DFT results

The (10-10) surface of Cr3NiSb4 (P-3m1) (10.3 Å film) was studied in DFT-LDA (remark: doubtful: it includes the strain energy of another functional's geometry), where its surface formation energy equals 1.28 J m-2.
A 2D sheet of PdPtTeSeS2 was studied in r²SCAN (remark: doubtful), where its EA equals 3.76 eV.